gas-phase dissociative ionization e⁻ + SbH2(SiMe3) → SbH(SiMe3) + H⁺ + 2 e⁻; B2GP-PLYP-D3(BJ)//ωB97X-D3(BJ) (remark: not checked against measurements); thermochemical onset at 0 K 16.27 eV
reaction InCl3(NH3)(g) + e⁻ → InCl3(g) + NH3⁺(g) + 2e⁻; CCSD(T)//ωB97X-D3(BJ) (remark: not checked against measurements); thermochemical onset at 0 K 11.38 eV
the gas-phase dissociative ionization e⁻ + Si(NHtBu) → Si⁺ + NHtBu + 2 e⁻; PBE0-D3(BJ)//ωB97X-D3(BJ) (remark: not checked against measurements); thermochemical onset at 0 K 12.33 eV
gas-phase DEA reaction PbI4 + e⁻ → PbI3 + I⁻; ωB97M-V//ωB97X-D3(BJ) (remark: not checked against measurements); thermochemical onset at 0 K -1.41 eV
the gas-phase ion-pair formation e⁻ + W(CO)5(OH2) → W(CO)4(OH2)⁻ + CO⁺ + e⁻; PBE0-D3(BJ)//ωB97X-D3(BJ) (remark: not checked against measurements); thermochemical onset at 0 K 14.39 eV
gas-phase dissociative ionization e⁻ + Nb(NtBu)(NEt2)2 → Nb(NtBu)(NEt2)⁺ (rearranged) + NEt2 + 2 e⁻; B2GP-PLYP-D3(BJ)//ωB97X-D3(BJ) (remark: not checked against measurements); thermochemical onset at 0 K 9.17 eV
reaction CClBrI(g) + e⁻ → CClI⁺(g) + Br⁻(g) + e⁻; CCSD(T)//ωB97X-D3(BJ) (remark: not checked against measurements); thermochemical onset at 0 K 7.61 eV
gas-phase dissociative electron attachment e⁻ + Me2SO → CH3SO + CH3⁻, parent molecule: dimethyl sulfoxide; r2SCAN-D4//ωB97X-D3(BJ) (remark: not checked against measurements); thermochemical onset at 0 K 2.12 eV
gas-phase dissociative ionization e⁻ + Hf(NEt2)3 → Hf(NEt2)2 + NEt2⁺ (rearranged) + 2 e⁻; ωB97M-V//ωB97X-D3(BJ) (remark: not checked against measurements); thermochemical onset at 0 K 8.92 eV
gas-phase dissociative electron attachment e⁻ + Te(NMe2)(OH) → Te(NMe2)⁻ + OH; ωB97M-V//ωB97X-D3(BJ) (remark: not checked against measurements); thermochemical onset at 0 K 1.10 eV
the gas-phase ion-pair formation e⁻ + Mo(CO)4(OH2) → Mo(CO)3(OH2)⁻ + CO⁺ + e⁻; ωB97M-V//ωB97X-D3(BJ) (remark: not checked against measurements); thermochemical onset at 0 K 14.89 eV
the gas-phase dissociative ionization e⁻ + Ni(CO)(CNMe) → Ni(CNMe)⁺ + CO + 2 e⁻, CNMe: methyl isocyanide; CCSD(T)//ωB97X-D3(BJ) (remark: not checked against measurements; a large triples correction); thermochemical onset at 0 K 8.54 eV